Simulation summary

PBEsol on HSE06 geometries gives In on the Hf site adjacent to N on the O site (In_Hf–N_O) in monoclinic HfO2 (-1 charge state, spin-1/2, at the O site with 3 Hf neighbors at an average distance of 2.08 Å, near-C1 symmetry) (remark: this charge is never the stable one) a net spin on all the Hf atoms of 0.00 electrons, a net spin on all the In atoms of 0.00 electrons, a net spin on all the N atoms of 0.81 electrons and a net spin on all the O atoms of 0.19 electrons.